Within revPBE, Si3GeSn2(11-20) surface (#156) (slab thickness 4.2 Å, H-passivated) (remark: doubtful: it includes the strain energy of another functional's geometry) is found to have an E_surf with the bulk solid and H2 molecules as reference states of 0.192 J m-2. Within r2SCAN+rVV10, Mo3ReS4Te4 (Pm) (remark: doubtful: it includes the strain energy of another functional's geometry) is found to have a heat of formation of -0.52 eV atom⁻¹. Sb substituting for S (Sb_S) (site 3 of 4) in ordered Hg0.25Zn0.75S (#6) ((010) biaxial strain ε = +2% (a {11-20} plane of the underlying hexagonal structure), substituted fraction 1/16) was studied in PBEsol, where its energy of substitution equals 2.81 eV. K4Br3Cl (Im-3m) was studied in PET-OMat-S (machine-learned potential), where its heat of formation equals -1.85 eV atom⁻¹.